Calculated properties

formula & case & theory & remark & result \\
\hline
gaseous FeF(CO)3 & name: tricarbonylfluoroiron & ωB97M-V without VV10//ωB97X-D3(BJ) & not checked against measurements; a ground state's spin is unsure & static isotropic electronic polarizability α$_{iso}$ 11.7 Å³ \\
gaseous tetrakis(dimethylamido)titanium (Ti(NMe2)4) & Ti atom (bonded to 4 N), in the isolated-molecule limit & r²SCAN ΔSCF on r²SCAN+rVV10 geometries & less sure for a transition metal in a compound & Ti 2p3/2 CLS relative to Ti coordinated to 4 Cl in an isolated TiCl$_4$ molecule -4.39 eV; Ti 2p3/2 BE shift, initial-state part (reference: Ti bonded to 4 Cl in gas-phase TiCl$_4$) -3.88 eV; Ti 2p3/2 final-state shift (screening part only) vs. Ti bonded to 4 Cl in TiCl$_4$(g) -0.51 eV \\
the transition state of the gas-phase ligand exchange Pt(MeCp)(CH3)3 + Al(CH3)3 → Pt(CH3)4 + Al(MeCp)(CH3)2 & singlet path, step 1 of 2 & ωB97X-D3(BJ) & - & absolute frequency of the imaginary mode 111 cm⁻¹; q$_{Hirshfeld}$ (first reactant fragment) 0.24 e \\
hydroxyl-terminated α-Al$_2$O$_3$(0001) (bridging OH, 15.3 nm⁻²) & ordered monolayer of the aminosilane C12H29NSi (O-H* + R-SiMe2(NMe2) → O-SiMe2R* + HNMe2, R = octyl), grafting density 2.04 molecules/nm², 2 per simulation cell & BEEF-vdW on rev-vdW-DF2 geometries & not checked against measurements & energy of reaction per attached molecule starting from the unfunctionalised substrate and the gas (negative if downhill) -0.47 eV \\
amorphous Ga-Zn mixed oxide with a molar Ga-to-Zn ratio of 1:1 & Ga atom (bonded to 5 O; 3.74 Å from the defect) at an O vacancy (charge 0; the missing O was bonded to 1 Ga and 3 Zn; nearest metals Zn at 1.5 Å, Ga at 1.7 Å, Zn at 1.8 Å, Zn at 2.5 Å and Ga at 3.3 Å) & HSE06 on r²SCAN geometries & such values missed their lab check; a learned potential made the glass & nuclear quadrupole coupling constant C_Q of ⁷¹Ga -25.0 MHz \\
short-circuited Ru(0001)/Pca2_1-Hf$_{0.5}$Zr$_{0.5}$O$_2$(111)/Ru(0001) heterostructure & 6 cation planes thick, ordered alloy, hcp Ru strained to fit the film, abrupt single-domain model, polarization counted from cubic fluorite, with Ta in place of all the outermost cations and 1/2 O added for each outermost cation at its top interface, polarized toward the top interface & TASK on r²SCAN+rVV10 geometries & not checked against measurements; the film became distorted at an interface & ΔΦ$_{Bn}$ (top interface, vs. stoichiometric interface) -0.90 eV \\
MoOCl$_4$* dissociation to MoOCl$_3$* + Cl* at the (321) surface of molybdenum & - & harmonic transition-state theory on rev-vdW-DF2 & this method missed its lab check on barriers; it probably has a faster way to split; further bonds break past the saddle & log10 of the forward rate constant in s⁻¹ at 200 °C 12.0; log10 of the forward rate constant in s⁻¹ at 300 °C 12.1; log10 of the forward rate constant in s⁻¹ at 400 °C 12.2; log10 of the backward rate constant in site⁻¹ s⁻¹ at 300 °C and unit coverages -2.4; base-10 logarithm of the reactive sticking coefficient at 300 °C 0.0 \\
surface reaction SiBr$_2$Cl$_2$_ads → SiBr$_2$Cl_ads + Cl_ads on tetragonal MoSi$_2$(110) terminated by both Mo and Si atoms & - & rev-vdW-DF2 & the barrier may be too low, as DFT didn't follow the whole path & r(Si···Cl) of the scissile bond in the transition structure 3.94 Å; ν$_{imag}$ of the transition state (magnitude, slab frozen) 34 cm⁻¹; Bader charge on the adsorbate in the transition state (net) -1.03 e; zero-point vibrational energy correction to the forward reaction barrier 0.00 eV \\
fcc Ir symmetric tilt Σ5 (310)/[001] GB with O solute & interstitial site of lowest energy, 1 impurity atom per 0.94 nm² & r²SCAN & this method missed its lab check & segregation energy ΔE$_{seg}$ from a bulk Ir substitutional site (negative if bound) -1.35 eV \\
unimolecular decomposition of HfH$_3$(g) to HfH$_2$(g) and H(g) & - & PBE0-D3(BJ)//ωB97X-D3(BJ) & not checked against measurements & ΔE$_{diss}$(0 K) 3.11 eV \\
SiH$_3$OH(ads) → SiH$_3$(ads) + OH(ads) on Mo$_5$Si$_3$(110) with Si termination & - & harmonic transition-state theory on r²SCAN+rVV10//rev-vdW-DF2 & the same calculation in rev-vdW-DF2 missed its lab check on barriers & log10 of the forward rate constant in s⁻¹ at 200 °C -0.9; log10 of the forward rate constant in s⁻¹ at 300 °C 1.4; log10 of the forward rate constant in s⁻¹ at 400 °C 3.0; log10 of the backward rate constant in site⁻¹ s⁻¹ at 300 °C and unit coverages -0.2; base-10 logarithm of the reactive sticking coefficient at 300 °C -2.5 \\
[Zr(NH$_2$O)(OH)(H$_2$O)$_5$]²⁺(aq) & distorted dodecahedral, singlet, ligand bound by 1 O on N and 1 amine N; ligand, in any protonation state: hydroxylamine & ωB97M-V/SMD//B3LYP-D4 with no outer waters & - & HOMO energy level (E$_{HOMO}$) -10.428 eV; energy of the lowest unoccupied molecular orbital (which may be diffuse) 0.378 eV; gas-to-solution transfer energy (continuum solvent model) -952.0 kJ/mol; electric dipole moment with respect to the center of mass 11.70 D \\